Formula	Space group	Case	Theory	Remark	Surface energy [J/m2]
Au3Bi5Sb	P31m	(10-10)-oriented surface, 17.6 Å film	HSE	doubtful: it includes the strain energy of another functional's geometry	0.4
In3Al2NP4	Cm	(010) surface, 5.9 Å film	HSE12+SOC	doubtful: it includes the strain energy of another functional's geometry	0.9
ordered In0.25Ga0.75	I4/mmm	(1 0 0)-oriented surface, 10.2 Å film	GGA-PBEsol	-	0.6
Fe2HfF8	I-42m	(1 1 0)-oriented surface, 7.0 Å film	r²SCAN	-	0.7
Sc6Ru5Ge	Immm	(001) surface, 6.7 Å film	r2SCAN+D3(BJ)-ATM+SOC	doubtful: it includes the strain energy of another functional's geometry	2.5
Ti3TaC2N2	R-3m	(11-20) surface, 6.1 Å film	rev-vdW-DF2	doubtful: it includes the strain energy of another functional's geometry	3.5
BaYBi	I4/mmm	(100) surface, 9.8 Å film	PET-OMAD-S (machine-learned potential)	-	0.6
CrZrCN	R3m	(11-20) surface, 6.3 Å film	HSE	not the ground state; doubtful: it includes the strain energy of another functional's geometry	3.6